Computed values

Task: estimate the GGA-PBE result for TiSi [Cmmm, No. 65].
Answer: density of states N(E) averaged over approximately EF ± 0.2 eV 0.570 states/eV per atom

Task: estimate the GGA-PBEsol result for the (010) facet of ZrTiNbN₃ [Imm2, No. 44] (6.6 Å slab).
Answer: density of states N(E) averaged over approximately EF ± 0.2 eV 0.387 states/eV per atom

Q: What does GGA-PBEsol give for the (001) surface of SnBi [Cmce] (9.7 Å film)?
A: The density of states N(E) averaged over approximately EF ± 0.2 eV is 0.554 states/eV per atom.

Task: estimate the r²SCAN result for FeB-type MnB [Pnma].
Answer: density of states N(E) averaged over approximately EF ± 0.2 eV 0.209 states/eV per atom, spin polarization P close to the Fermi level -10.32 % and maximum local spin moment 2.214 Bohr magnetons

Task: estimate the r²SCAN result for Ti2HfCN2 [P-3m1].
Answer: density of states N(E) averaged over approximately EF ± 0.2 eV 0.314 states/eV per atom

Q: What does LDA give for a two-dimensional (2D) nanosheet of NbWSe₄ [Pmmn, No. 59] (1 monolayer)?
A: The density of states N(E) averaged over approximately EF ± 0.2 eV is 0.603 states/eV per atom.

Q: What does GGA-PBE give for the (100) facet of TiNbGe₂Si₂ [C2, No. 5] (8.5 Å slab)?
A: The density of states N(E) averaged over approximately EF ± 0.2 eV is 0.583 states/eV per atom.

Task: estimate the GGA-PBEsol result for the (010) facet of Hf₂ZrWC₄ [C2/m, No. 12] (4.8 Å slab).
Answer: density of states N(E) averaged over approximately EF ± 0.2 eV 0.430 states/eV per atom

Task: estimate the LDA result for the (100) facet of Hf₃WO₈ [Cmmm, No. 65] (3.4 Å slab).
Answer: density of states N(E) averaged over approximately EF ± 0.2 eV 1.012 states/eV per atom

Task: estimate the GGA-PBEsol result for the (110) facet of MnCoAl₂ [P4/mmm, No. 123] (5.9 Å slab).
Answer: density of states N(E) averaged over approximately EF ± 0.2 eV 0.893 states/eV per atom, spin polarization P close to the Fermi level -21.97 % and maximum local spin moment 2.944 Bohr magnetons

Q: What does LDA give for D019 Mg₃Sn?
A: The density of states N(E) averaged over approximately EF ± 0.2 eV is 0.444 states/eV per atom.

Q: What does LDA give for NiZnInSb [P3m1, No. 156]?
A: The density of states N(E) averaged over approximately EF ± 0.2 eV is 0.398 states/eV per atom and the mean magnitude of the group velocity on the Fermi surface is 7.691 10⁵ m/s.